Calculations on an In atom (bonded to 6 O at 2.15 to 2.28 Å) in In-Zn-O in the amorphous phase (In:Zn at. ratio 1:2) (pristine, quenched model 5) with DFT-r2SCAN (remark: such values missed their lab check, which had only other elements; a learned potential made the glass) yield a ¹¹⁵In NMR quadrupolar coupling parameter C_Q of -54 MHz and an EFG asymmetry parameter η of 0.17.

Calculations on an In atom (bonded to 5 O; 3.89 Å from the defect) at an O vacancy holding one H (charge +1; as H on metal; the missing O was bonded to 3 Ga; nearest metals Ga at 1.7 Å, Ga at 2.0 Å, Ga at 2.3 Å, Ga at 3.3 Å and In at 3.5 Å) in In-Ga-O in the amorphous phase (In:Ga at. ratio 1:1) with HSE06 on r2SCAN geometries (remark: such values missed their lab check, which had only other elements; a learned potential made the glass) yield a ¹¹⁵In NMR quadrupolar coupling parameter C_Q of -296 MHz.

With DFT-r2SCAN, we obtain for an In atom (bonded to 5 O; 3.64 Å from the defect) at an O vacancy holding one H (charge +1; as H on metal; the missing O was bonded to 3 In; nearest metals In at 1.9 Å, In at 2.0 Å, In at 2.1 Å, In at 3.6 Å and In at 3.7 Å) in amorphous In-Zn oxide (In:Zn = 5:1) (remark: such values missed their lab check, which had only other elements; a learned potential made the glass; the sign means little, as η is near 1) a ¹¹⁵In NMR quadrupolar coupling parameter C_Q of 84 MHz and an EFG asymmetry parameter η of 0.90.

Calculations on an In atom (bonded to 5 O; 3.60 Å from the defect) at an O vacancy holding one H (charge -1; as H on metal; the missing O was bonded to 2 Ga and 1 Zn; nearest metals Ga at 1.4 Å, Ga at 2.1 Å, Zn at 2.6 Å, Ga at 2.9 Å and Ga at 3.1 Å) in amorphous In-Ga-Zn oxide (In:Ga:Zn = 1:2:1) with DFT-r2SCAN (remark: such values missed their lab check, which had only other elements; a learned potential made the glass; it may ionize in a larger cell; metals trap two of the electrons, and in HSE06 such forms are almost never as stable as charge +1) yield a ¹¹⁵In NMR quadrupolar coupling parameter C_Q of -95 MHz and an EFG asymmetry parameter η of 0.89.